DFT results

Q: What does TASK give for interstitial H atom in the vicinity of the a-HfO$_2$/a-In$_2$O$_3$ interface (3.2 Å into the amorphous In2O3 from interface 1, bonded to 1 O at charge +1, bonded to 1 In at charge -1) (remark: one site in one model; one charge is only metastable; includes a wider rearrangement of the stack; not converged with the cell's size; the same calculation in HSE06 missed its lab check)?
A: The thermodynamic charge-state transition energy (0/-1) measured from the valence band top of amorphous In$_2$O$_3$ is -0.02 eV.